Task: estimate the GGA-PBEsol result for AuCu2Al (Pmmm).
Answer: atomic volume 14 Å^3/atom